First-principles data

Q: What does r2SCAN give for ordered InP$_{0.5}$As$_{0.25}$Sb$_{0.25}$ (space group Cm)?
A: The V/N is 29 Å³/atom.